formula; system; functional; remark; result
the gas-phase ion-pair formation e⁻ + AsF5 → AsF4⁺ + F⁻ + e⁻; -; B2GP-PLYP-D3(BJ)//ωB97X-D3(BJ); not checked against measurements; thermochemical threshold energy at 0 K 10.33 eV
amorphous oxide with a metal composition of In:Ga:Zn = 3:1:1; "Ga atom (neighbours O at 1.79, 1.81 and 1.82 Å; nearest metal Zn at 2.89 Å; 1.99 Å from the defect) at an O vacancy (charge +1; the missing O was bonded to 2 In and 1 Ga; nearest metals In at 1.7 Å, Ga at 2.0 Å, In at 2.3 Å, In at 3.0 Å and In at 3.4 Å)"; LAK on r²SCAN geometries; "a learned potential made the glass; it may ionize in a larger cell; this form is never the stable one in HSE06"; "net s spin on the atom (in its PAW sphere) 0.025 electrons; net p spin on the atom (in its PAW sphere) 0.047 electrons; net d spin on the atom (in its PAW sphere) 0.014 electrons"
F in place of one Ti atom 2.2 Å below the Ti(0001) surface; F relaxes off the site; RPBE on rescaled rev-vdW-DF2 geometries; "the same calculation in rev-vdW-DF2 missed its lab check on pure metals; magnetic, but relaxed without spin; metastable, as a structure with a displaced host atom lies over 1 eV lower"; "substitution energy (F taken from gaseous HF minus ½ H2, Ti returned to solid Ti) 1.22 eV; segregation energy (from the like site 4.5 Å deep, negative if this site is favored) 0.41 eV"
one Y atom on free-standing graphene with a divacancy whose 4 rim atoms are replaced by O; -; rev-vdW-DF2 on r²SCAN+rVV10 geometries; "not checked against measurements; leaving the opening costs more"; barrier to pass through the sheet from its deepest site 1.69 eV
AlN (wurtzite), Ca content 8.33% and Si content 8.33% of cation sites; (0001) film at 0% biaxial strain, one quasi-random Al40Ca4Si4N48 cell; r²SCAN+rVV10; this method missed its lab check; electromechanical coupling kt² 7.3 %
one Au adatom on free-standing monolayer 1H-MoS2 with a pore made by emptying the three S columns around one ring; where it lands, in a periodic sheet of 75 atoms; r²SCAN+rVV10; -; "highest filled level relative to the vacuum (on the atom's side) -5.59 eV; lowest empty level relative to the vacuum (on the atom's side) -5.25 eV"
Si(110):H (1 H per top Si); etch step (*Si)(*SiH)2SiBr + HF(g) → (*Si)(*SiH)SiBrF + *SiH2 (HF breaking the Si-Si chain bond), 1.25 nm² cell; r²SCAN+rVV10; -; "zero-point correction to the activation barrier (from the adsorbed state) -0.12 eV; zero-point correction to the transition-state energy (relative to the separated reactants) -0.07 eV; zero-point correction to the adsorption energy before reaction 0.05 eV; zero-point correction to the reaction energy (from the separated reactants to the product) 0.03 eV"
gaseous B(SiMe3)Cl2⁺; doublet, cation of: dichloro(trimethylsilyl)borane; ωB97X-D3(BJ); -; zero-point energy 3.194 eV